DFT results

With HSE06 defect energies with PBEsol corrections in mass action, we obtain for 4H-SiC, doped with 10^18.9 cm⁻³ Al, grown at 2000 °C with anion share 0.5 and 10^−1 bar of hydrogen, annealed at 1200 °C (remark: hydrogen from H2 or its compound with the anion, whichever gives it the lower chemical potential) a log10 p (cm^-3) of 17.74, a common logarithm of the compensating charge per cubic centimetre of 14.74, a log₁₀(solubility/cm⁻³) of 19.99 and a μ − μ_sat of -0.909 eV.